DFT results

DD-PBE0 on HSE06 geometries predicts that a S_O center in baddeleyite-type HfO2 (q = +3, S = 1/2, 3-fold coordinated O site with a mean Hf–O distance of 2.08 Å, approximate C1 symmetry) (remark: this charge is never the stable one) has a total net spin on hafnium atoms of 0.04 electrons, a total net spin on oxygen atoms of 0.47 electrons and a total net spin on sulfur atoms of 0.49 electrons.